## third transition state in the aqueous cleavage of the Si-C bond of Si(OH)2F-CH2SiH3 (a cluster model of SiC or SiCO) by two HF, 3 further explicit waters, etchant at 1 mol/L, its parts already together, associative path; at this point: Si-C breaks and H transfer
B3LYP-D4/C-PCM results
Si(central)–C(leaving) bond length: 2.178 Å
modulus of the imaginary frequency ωi: 1366 cm^-1

## second transition state in the aqueous cleavage of the Si-C bond of Si(OH)3-CH3 (a cluster model of a low-k organosilicate) by acid hydrolysis with H3O⁺, 6 further explicit waters, etchant at 1 mol/L, dissociative path; at this point: H transfer
B3LYP-D4/C-PCM results
Si(central)–C(leaving) bond length: 3.053 Å
modulus of the imaginary frequency ωi: 533 cm^-1